First-principles data

- bare Cu(111), surface Cu atom (bonded to 9 Cu, and to Sb of the adsorbate; level with the adsorbate-free surface's top heavy atom; one of 3 alike) beside reacted SbBr3 (split into Sb (on Cu) and 3 × Br (on Cu)), coverage 1.14 per nm²: r2SCAN on r2SCAN+rVV10 geometries (remark: other products may be lower) Cu Bader charge (ground state) -0.09 e, QTAIM charge of Cu in the presence of the core hole, including the hole's charge 0.42 e, initial-state ΔBE(Cu 2p3/2) range across like atoms (max − min) 0.09 eV